Computed values

According to r2SCAN, rhombohedral GaLuO3 (11-20) (R3c) (t_film = 5.4 Å) has an electron affinity of 3.35 eV. At the WC level, orthorhombic SnBa2 (010) (Pnma) (t_film = 5.5 Å) shows an electron affinity of 1.76 eV. When SiO2 (amorphous) is measured, the electron affinity is 0.9 eV (298 K). According to PBEsol, α-cristobalite SiO2 (001) (t_film = 15.8 Å) has an electron affinity of 4.28 eV. At the PBEsol level, rhombohedral Cd2SSe (11-20) (R3m) (t_film = 8.4 Å) shows an electron affinity of 4.34 eV. At the PBE+D3 level, tetragonal Al4GaAs5 (100) (I-4) (t_film = 4.5 Å) shows an electron affinity of 4.56 eV. At the PBE+D3 level, the (111) surface of Li2O (Fm-3m) (10.7 Å film) shows an electron affinity of 0.80 eV. According to r2SCAN, the (100) surface of AlB2N2P (Imm2) (8.0 Å film) has an electron affinity of 4.22 eV. In experiments on the (110) surface of GaAs (F-43m), the electron affinity is 4.07 eV (single crystal, (110) face, photoelectric threshold minus gap). According to SCAN, zinc blende GaAs (110) (t_film = 4.0 Å) has an electron affinity of 3.64 eV. In the lab, InN (P63mc) shows an electron affinity of 5.8 eV (approximate). According to PW91, the (11-20) surface of wurtzite InN (P63mc) (3.6 Å film) has an electron affinity of 4.46 eV. According to r2SCAN+rVV10, a two-dimensional (2D) nanosheet of hexagonal WSeTe (P6_3mc) (3L) (remark: doubtful) has an electron affinity of 5.47 eV. At the LDA level, rhombohedral Al3In2As5 (11-20) (R3m) (t_film = 8.3 Å) shows an electron affinity of 4.16 eV. According to HSE06@PBE, a two-dimensional (2D) nanosheet of Bi2BrCl5 (remark: doubtful) has an electron affinity of 4.11 eV. At the r2SCAN+D4 level, a two-dimensional (2D) nanosheet of hexagonal GaInSe2 (P6_3mc) (3L) (remark: doubtful) shows an electron affinity of 4.82 eV. As measured, AlN (wurtzite, P63mc) has an electron affinity of 1.9 eV (298 K). At the BLYP level, the (10-10) surface of wurtzite AlN (P63mc) (8.1 Å film) shows an electron affinity of 2.53 eV. At the PBE level, rhombohedral AlScO3 (11-20) (R3c) (t_film = 10.2 Å) shows an electron affinity of 2.78 eV. At the PBE+D3(BJ) level, a sheet of Bi3SbSeTe5 (Pm) (2 layers) (remark: doubtful) shows an electron affinity of 4.35 eV.